an As dangling bond (backed by two Ga) with added OH near the interface of Al2O3 on As-terminated GaAs(001), 0.7 Å into the GaAs from interface 1, the upper As-terminated (001) face of GaAs against Al2O3 by HISS (remark: one site in one model; shallow levels aren't counted; a lower structure may be missing; the passivant doesn't stay bonded at the defect; the defect moves or rebonds away from this site) → q (E_VBM ≤ E_F ≤ E_CBM, GaAs) 0.00 e